Calculated properties

compound & symmetry & system & method & result & measured \\
\hline
Al₆ZnMn₂Sb₆Te₃ & R3, rhombohedral & - & r²SCAN+rVV10 & calculated density 4.55 g/cm³; crystal binding energy relative to isolated atoms 3.39 eV atom⁻¹ & - \\
Ta2NbN4 & I4/mmm & - & r²SCAN+rVV10 & calculated density 10.92 g/cm³; signed distance to the hull of all other phases (positive above) 86 meV per atom; crystal binding energy relative to isolated atoms 7.37 eV atom⁻¹; DOS at E_F 0.21 per eV per atom & - \\
Pd3Se4 & C2/m & - & r²SCAN+rVV10 & calculated density 7.78 g/cm³; signed distance to the hull of all other phases (positive above) 32 meV per atom; crystal binding energy relative to isolated atoms 3.77 eV atom⁻¹; DOS at E_F 0.40 per eV per atom & - \\
MoC₂ & P6₃/mmc, hexagonal & - & r²SCAN+D4 & calculated density 7.00 g/cm³; signed distance to the hull of all other phases (positive above) 931 meV per atom; DOS at E_F 0.44 per eV per atom & - \\
ordered K₁.₅Na₁.₅ScIn₂O₆ & C2/m, monoclinic & - & r2SCAN meta-GGA & calculated density 4.88 g/cm³; signed distance to the hull of all other phases (positive above) 21 meV per atom & - \\
Cu3Au-type InMg₃ & - & - & r2SCAN meta-GGA & calculated density 3.51 g/cm³; signed distance to the hull of all other phases (positive above) -7 meV per atom; crystal binding energy relative to isolated atoms 1.99 eV atom⁻¹; DOS at E_F 0.37 per eV per atom & - \\
Mo₆ScBi₇O₃₀ & R3̄, rhombohedral & - & r²SCAN+U & calculated density 7.19 g/cm³; signed distance to the hull of all other phases (positive above) 61 meV per atom & - \\
Mo₆AgKS₆ & P6̄, hexagonal & - & r2SCAN meta-GGA & calculated density 5.13 g/cm³; crystal binding energy relative to isolated atoms 4.67 eV atom⁻¹; DOS at E_F 0.009 per eV per atom & - \\
Ni(ClO3)2 & P21/c & - & r²SCAN+U & calculated density 3.18 g/cm³; signed distance to the hull of all other phases (positive above) 61 meV per atom & - \\
La7ScMo6O30 & R-3 & - & r²SCAN+U & calculated density 5.96 g/cm³; signed distance to the hull of all other phases (positive above) 2 meV per atom & - \\
Zr₄O₅N₂ & I4cm, tetragonal & - & r2SCAN meta-GGA & calculated density 5.97 g/cm³; signed distance to the hull of all other phases (positive above) 1 meV per atom; crystal binding energy relative to isolated atoms 7.36 eV atom⁻¹ & - \\
AlNiO₂ & R3̄m, rhombohedral & spin polarisation off & r²SCAN+U & calculated density 5.10 g/cm³; DOS at E_F 0.122 per eV per atom & - \\
V₂O₅ & I4/mmm, tetragonal & - & r²SCAN+rVV10 & calculated density 3.74 g/cm³; signed distance to the hull of all other phases (positive above) 64 meV per atom; crystal binding energy relative to isolated atoms 5.89 eV atom⁻¹ & V2O5 (Pmmn): cohesive energy 5.6292 eV per atom (0 K); V2O5 (orthorhombic, Pmmn): density 3.36 g/cm³ \\
FeAsSe & P21/c & - & r²SCAN+rVV10 & calculated density 7.42 g/cm³; signed distance to the hull of all other phases (positive above) -3 meV per atom; crystal binding energy relative to isolated atoms 3.84 eV atom⁻¹ & density 7.24 g/cm³ (arsenopyrite type, 298 K, X-ray density) \\
BaSr3SnS5 & P1 & - & r²SCAN+rVV10 & calculated density 4.02 g/cm³; signed distance to the hull of all other phases (positive above) 50 meV per atom; crystal binding energy relative to isolated atoms 4.75 eV atom⁻¹ & - \\
Na₂Si₃B₁₂ & P4₂/mmc, tetragonal & - & r²SCAN+rVV10 & calculated density 2.62 g/cm³; signed distance to the hull of all other phases (positive above) 216 meV per atom; crystal binding energy relative to isolated atoms 5.32 eV atom⁻¹ & - \\